First-principles data

* rhombohedral AlMg2O6Sb (R3): r²SCAN highest polar longitudinal optical phonon frequency 793 1/cm
* MgGa2SnAs4 (I-42m): HSE06 with spin–orbit coupling S (undoped, 600 K) -667 μV K⁻¹, S (undoped, 900 K) -429 μV K⁻¹
* hexagonal PdSnTm (P-62m): r²SCAN Drude plasma frequency in the a direction 2.5 eV, plasma energy along the c axis 4.5 eV
* Mg5CoO6 (C2/m): r²SCAN+U Mg–O nearest-neighbor distance 2.08 Å, Co–O nearest-neighbor distance 2.13 Å
* rhombohedral B2Ba2MgO6 (R-3m), free holes: r²SCAN with spin–orbit coupling 600 K Seebeck coefficient when doped to 1e+18 carriers per cubic centimeter 670 μV K⁻¹, 600 K Seebeck coefficient when doped to 1e+19 carriers per cubic centimeter 472 μV K⁻¹, 600 K Seebeck coefficient when doped to 1e+20 carriers per cubic centimeter 278 μV K⁻¹, 600 K Seebeck coefficient when doped to 1e+21 carriers per cubic centimeter 114 μV K⁻¹
* L10 MnGa (P4/mmm): r²SCAN Mn–Ga nearest-neighbor distance 2.68 Å
* delafossite AgAlO2 (R-3m): r²SCAN combined compliance S11 + S12 (0 K) 2.63 1/TPa, elastic compliance S13 at 0 K -0.34 1/TPa, elastic compliance S33 at 0 K 2.12 1/TPa
* tremolite Ca2H2Mg5O24Si8: r²SCAN Ca-projected mean phonon frequency 214 1/cm, Mg-projected mean phonon frequency 342 1/cm, H-projected mean phonon frequency 1644 1/cm, Si-projected mean phonon frequency 595 1/cm, O-projected mean phonon frequency 516 1/cm